First-principles data

formula & space group & functional & theoretical bandgap energy [eV] \\
\hline
V2W2O11 & C2/m & r2SCAN & 1.42 \\